compound & space group & system & method & remark & result \\
\hline
diffusion of the pair of substitutional As and a vacancy on Si sites along the (101) twin boundary in C54 TiSi2 & - & with a the shortest axis and c the longest & DFT (PBEsol) & not checked against measurements & ΔE$_{m}$ ([010]) 1.91 eV; ΔE$_{m}$ ([$\bar{1}$01]) 1.87 eV; minimum migration barrier over directions, relative to the bulk value 1.09 eV; migration barrier in the easiest direction minus the bulk's, plus the segregation energy -0.13 eV \\
amorphous InGaZnO_x (In/Ga/Zn molar ratio 2/1/1) & - & Ga atom (with a share of the trapped electrons; neighbours O at 1.85, 1.90 and 1.94 Å; nearest metal In at 2.61 Å; 1.68 Å from the defect) at an O vacancy (charge 0; the missing O was bonded to 1 In and 2 Ga; nearest metals In at 1.6 Å, Ga at 1.7 Å, Ga at 2.2 Å, Zn at 3.4 Å and Zn at 3.5 Å) & HSE06 ΔSCF on r2SCAN geometries & not checked against measurements; a learned potential made the glass & Ga 2p chemical shift in binding energy, referenced to the average of all Ga sites in the defect-free film -0.81 eV \\
single H dopant replacing a host atom 2.3 Å under the Ru(10$\bar{1}$1) surface & - & H sits at the side of the vacancy, whose formation is included & rev-vdW-DF2 & this method missed its lab check on pure metals & defect formation energy of substitutional H at Ru site, referenced to gaseous ½ H$_{2}$ and elemental solid Ru 2.61 eV; E$_{segr}$ from a like site at 4.4 Å depth to this site (negative if exothermic) 0.01 eV \\
HfO$_{2}$($\bar{1}$11) (monoclinic, clean surface) & - & ordered monolayer of the carboxylic acid C8H8O2 (R-COOH → RCOO* + H*, R = benzyl, H* on a surface anion), 2.29 molecules per nm², 1 per cell & rev-vdW-DF2 & this kind of calculation missed its lab check; such changes were mostly too negative & work function shift relative to the uncoated surface, from the vacuum potential step in the absence of band bending -1.32 eV \\
Pca2₁ HfO$_{2}$ with 6.25% K on cation sites, compensated by vacancies on 4.69% of O sites & - & stress-free, one quasi-random Hf30K2O61 cell, single domain, axis 1 the long one and 3 along the polarization as counted from fluorite & r2SCAN meta-GGA & not checked against measurements; the polar phase is strongly distorted & C11 305 GPa; C22 349 GPa; C33 352 GPa; C23 114 GPa; C13 91 GPa; C12 110 GPa \\
V_O–F complex near the a-Hf$_{0.5}$Zr$_{0.5}$O$_{2}$/a-SiO$_{2}$ interface & - & 0.3 Å into the amorphous Hf0.5Zr0.5O2 from interface 1 & HISS & one site in one model; not checked against measurements & F binding energy at fixed charge state q = +1 (free-atom reference, positive = bound) 7.11 eV; F binding energy at fixed charge state q = 0 (free-atom reference, positive = bound) 4.85 eV \\
amorphous Ga2O3 & - & O atom (of a hydroxyl; neighbours Ga at 1.91 Å (which has 4 O), Ga at 2.05 Å (6 O), Ga at 2.30 Å (6 O); H at 0.976 Å; 0.98 Å from the defect) at interstitial H (charge +1; as a hydroxyl; nearest metals Ga at 2.3 Å, Ga at 2.4 Å, Ga at 2.7 Å, Ga at 2.7 Å and Ga at 3.0 Å) & HSE06 ΔSCF on r2SCAN geometries & a learned potential made the glass; without the cell's charged background, about 0.2 eV higher per unit of positive charge & O 1s chemical shift in binding energy, referenced to the average of all O sites in the defect-free film 1.74 eV \\
polar Pca2₁ phase of Hf$_{0.5}$Zr$_{0.5}$O$_{2}$ with 3.12 cat.% Sc and F on 1.56% of anion sites & - & stress-free, one quasi-random Zr16Hf15ScO63F cell, single domain, axis 1 the long one and 3 along the polarization as counted from fluorite & DFT-LDA & not checked against measurements & d33 -2.8 pm/V; d31 -1.1 pm/V; d32 -2.3 pm/V; d15 -1.9 pm/V; d24 7.9 pm/V; effective piezoelectric coefficient d33,f of a clamped film along c -4.02 pm/V \\
cation-deficient wurtzite ZnO with 2.08% of cation sites vacant to compensate Ce on 2.08% of cation sites & - & stress-free, one quasi-random Zn46CeO48 cell & DFT-LDA & not checked against measurements & electromechanical coupling coefficient k_t² 8.3 % \\
surface reaction NH$_{3}$* + F* → NH$_{2}$* + HF* on the Al-terminated Ni$_{2}$Al$_{3}$(10$\bar{1}$1) surface & - & - & rev-vdW-DF2 & this method missed its lab check; a lower minimum lies just before the saddle & activation energy relative to the separately adsorbed reactants 1.49 eV \\
α-quartz SiO2 & P3221 & S on O's site next to Sn on Si's site, net spin 1 μB at charge +3 and 0 μB at charge +2, in a metastable form at charge +2 & r2SCAN meta-GGA & it has rearranged away from the named sites; one charge is never the lowest (negative U); an unsure charge correction & generalised configuration coordinate offset ΔQ between the +3 and +2 charge states 4.58 amu^½ Å; peak atomic displacement for the +3/+2 charge-state pair 0.29 Å \\
the gas-phase oxygen transfer RuH2(PF3)3 + N2O → RuH2(O)(PF3)3 + N2 & - & - & r2SCAN-D4//ωB97X-D3(BJ) & the same calculation in ωB97M-V missed its lab check on activation energies; a far lower saddle may exist & activation enthalpy at 298 K relative to the separated reactants on the singlet surface 109.6 kJ/mol \\